Computed values

Calculations on In2PAs (P-6m2) with r2SCAN yield a DOS near EF (about ±0.2 eV) of 0.333 states/eV per atom and a Fermi-surface average of vF of 6.820 10⁵ m/s.
With r2SCAN+rVV10, we obtain for substitutional Y on the Zr site (YZr) (12-fold site) in tetragonal Zr₅Te₄ (I4/m, no. 87) (1 in 15) an energy of substitution of 0.50 eV.
With MACE-MPA-0 (machine-learned potential), we obtain for the monoclinic Ba₂Mg₂ScBi₄(001) surface (C2/m, no. 12) (14.4 Å film) a specific surface energy of 0.33 J m-2.
With r2SCAN+D3(BJ)-ATM, we obtain for CsCl-type rhodium aluminide a DOS near EF (about ±0.4 eV) of 0.302 states/eV per atom.